{"compound": "dihafnium nitride", "space_group": "P4_2/mnm", "method": "N12-SX", "electronic density of states near the Fermi level (within about 0.2 eV) [states/eV per atom]": 0.324}
{"compound": "IrBaK2O5", "space_group": "Immm", "system": "at 8 GPa", "method": "r2SCAN", "electronic density of states near the Fermi level (within about 0.2 eV) [states/eV per atom]": 0.569}
{"compound": "VMn2Si", "space_group": "P4/mmm", "system": "+3% biaxial strain in the (001) plane, other dimensions held", "method": "LDA", "electronic density of states near the Fermi level (within about 0.2 eV) [states/eV per atom]": 0.878, "average vF [10⁵ m/s]": 2.292, "spin polarization P close to the Fermi level [%]": -47.25, "maximum local spin moment [μB]": 0.510}
{"compound": "beta-ditantalum nitride", "system": "+1.2% uniaxial strain along [1-100]", "method": "HSE06", "electronic density of states near the Fermi level (within about 0.2 eV) [states/eV per atom]": 0.264, "total energy per atom referenced to zero strain [meV atom⁻¹]": 2.138, "σ_uniaxial (tensile > 0) [GPa]": 4.706}
{"compound": "V2Al5Fe", "space_group": "Cmmm", "system": "at 5 GPa", "method": "PBEsol", "electronic density of states near the Fermi level (within about 0.2 eV) [states/eV per atom]": 0.696, "spin polarization P close to the Fermi level [%]": -3.52, "maximum local spin moment [μB]": 2.390}
{"compound": "Au2Cu", "space_group": "Cmcm", "system": "+1% biaxial strain in the (001) plane", "method": "WC", "electronic density of states near the Fermi level (within about 0.2 eV) [states/eV per atom]": 0.277}
{"compound": "PtVHf2", "space_group": "P4/mmm", "method": "PBEsol", "electronic density of states near the Fermi level (within about 0.2 eV) [states/eV per atom]": 1.003, "average vF [10⁵ m/s]": 3.636, "νH": 0.343, "polycrystalline longitudinal sound velocity [km s⁻¹]": 4.152, "vt (polycrystal) [km s⁻¹]": 2.029, "θD^el [K]": 262.5}
{"compound": "Ga2Mo3", "space_group": "P4/mbm", "method": "rev-vdW-DF2", "electronic density of states near the Fermi level (within about 0.2 eV) [states/eV per atom]": 0.756}